Calculated properties

tetragonal BiFMgSr (space group P4/nmm, No. 129)
functional: r2SCAN shifted to the HSE06 gap+SOC
RI (long-wavelength limit): 2.87
optical dielectric constant: 8.23
index of refraction n for 589 nm light: 3.45
optical anisotropy Δn in the long-wavelength limit: 0.177
birefringence value (Δn) at λ = 589 nm: 0.421
photon energy hν at the 1 per micron onset of direct absorption: 1.56 eV